Computed values

Within ωB97X-D3(BJ), the reactant complex (RC) for the addition reaction MoO2Cl2 + N2H4 → MoO(NH2NH)(OH)Cl2 in the gas phase (spin singlet) is found to have a scissile H–N bond distance of 1.02 angstrom, a H–N Mayer BO (bond cleaved in the reaction) of 0.98, a r_Mo–N (bond formed during the reaction) of 2.26 angstrom, a Mayer bond order (MBO) of the Mo–N bond created during the reaction of 0.53, a r_H–O (bond formed during the reaction) of 2.53 angstrom and a Mayer bond order (MBO) of the H–O bond created during the reaction of 0.00.

polar orthorhombic (Pca21) ZrO2 with Sc on 12.5% of the cation sites and compensating vacancies on 3.12% of the O sites (stress-free, one quasi-random Zr28Sc4O62 cell) was studied in PBEsol (remark: not checked against measurements; the polar phase is strongly distorted), where its a equals 5.218 angstrom, its lattice parameter b equals 5.053 angstrom and its unit-cell dimension along the c axis equals 5.090 angstrom.

Within r2SCAN+rVV10, AlN (wurtzite), B content 4.17% and La content 4.17% of cation sites (zero external stress, random alloy modelled by one Al44B2La2N48 SQS) is found to have an average Born effective charge of Al perpendicular to the c axis of 2.56 e, an average Born effective charge of Al along the c axis of 2.72 e, an average Born effective charge of B perpendicular to the c axis of 2.48 e, an average Born effective charge of B along the c axis of 2.25 e, an average Born effective charge of La perpendicular to the c axis of 3.76 e and an average Born effective charge of La along the c axis of 3.84 e.

the Ir(C2H4)2* fragmentation step giving Ir(C2H4)* + C2H4* on an Ir(211) slab was studied in r2SCAN+rVV10//rev-vdW-DF2 (remark: the same calculation in rev-vdW-DF2 missed its lab check), where its intrinsic activation energy of the surface step, from the adsorbed reactant equals 0.11 eV.

a free pair of neutral lithium and fluorine atoms (for the lowest-energy unrestricted determinant found) was studied in scalar-relativistic r2SCAN, where its ⟨S²⟩ at 0.25 Å equals 0.00, its ⟨S²⟩ at 0.3 Å equals 0.00, its ⟨S²⟩ at 0.35 Å equals 0.00, its ⟨S²⟩ at 0.4 Å equals 0.00, its ⟨S²⟩ at 0.45 Å equals 0.00 and its ⟨S²⟩ at 0.5 Å equals 0.00.

Co diffusion by exchange with a vacancy in tungsten silicide (space group I4/mmm) (substitutional on the Si site, paired with a Si vacancy, chemical potentials limited by the elemental phases or spontaneous vacancy formation, competing compounds neglected) was studied in optB86b-vdW on r2SCAN geometries (remark: the same calculation in r2SCAN missed its lab check; may not be converged with the cell's size; the lone guest isn't fully relaxed; diffusion in real samples may be far faster), where its diffusion activation energy at the equilibrium vacancy concentration under W-rich conditions equals 1.86 eV and its diffusion activation energy at the equilibrium vacancy concentration under Si-rich conditions equals 2.33 eV.

Within r2SCAN+rVV10 with PBEsol's Born charges and ε∞, anatase TiO2 with 1 Ga for Ti and 1 interstitial Li in 16 formula units (lowest arrangement found, stress-free, space group C2, the ideal anatase cell's axes a ≤ b, single domain at 0 K and fixed strain) (remark: this method missed its lab check) is found to have a mean static relative permittivity of 48.6, a static dielectric constant ε_0 in the a direction of 58.8, a static permittivity in the b direction of 58.8 and a static ε_r along c of 28.0.

HF-induced rupture of the Si–Si bond in the model silicon cluster Si(SiH3)F2-SiH3 in water with HCl present (associative mechanism, 3 additional explicit waters, preformed etchant complex at 1 mol/L) was studied in DLPNO-CCSD(T)/CBS//B3LYP-D4 plus ωB97M-V/SMD solvation (remark: this method missed its lab check; the change with temperature is unreliable), where its log₁₀(k_TST/s⁻¹) per bond (80 °C, [preassociated etchant] = 1 M) equals -5.3.

the gas-phase reaction TaF4(NHtBu) → TaF4 + NHtBu was studied in a collision-limit estimate on r2SCAN-D4//PBE0-D3(BJ) (remark: not checked against measurements), where its log10 of an upper bound on the high-pressure rate constant in s⁻¹ at 200 °C equals -20.8, its log10 of an upper bound on the high-pressure rate constant in s⁻¹ at 300 °C equals -13.7 and its log10 of an upper bound on the high-pressure rate constant in s⁻¹ at 400 °C equals -8.7.

CH3CHC(C)O adsorbed on Mo(321) was studied in rev-vdW-DF2, where its total net Bader charge summed over the adsorbate atoms equals -1.60 e, its ΔΦ_ads at an area of 1.11 nm² per adsorbate equals -0.19 eV and its maximum harmonic vibrational wavenumber of the adsorbate equals 3068 cm^-1.

Within ωB97M-V//ωB97X-D3(BJ), the gas-phase dissociation MoCl(OMe)⁺ → Mo(OMe)⁺ + Cl (remark: not checked against measurements) is found to have a dissociation energy at 0 K of 4.00 eV.

Within PBE0-D3(BJ)//ωB97X-D3(BJ), the gas-phase reaction MoCl5 + Si(OOH)(OSiH3)3 → Mo(OOSi(OSiH3)3)Cl4 + HCl (second reactant: a molecular model of a hydroperoxide; surface modeled: silica) (remark: not checked against measurements; the new group bends back onto the metal, which a surface may not allow) is found to have a Δ_rH(298 K) of -30.8 kJ/mol.